1. ordered Cs1.5Rb0.5Te in #115, +0.75% biaxial strain in the (001) plane: vdW-DF3-opt1 volume 55.0 Å³/atom